Calculated properties

formula & space group & functional & remark & result \\
\hline
LiSbSe2 & Cm & PET-OMAD-S+D3(BJ) (machine-learned potential) & doubtful: the cell is unstable against strain in DFT & bulk modulus 50 GPa \\
InNaClI & P4/mmm, No. 123 & PBE & - & formation energy -1.07 eV per atom \\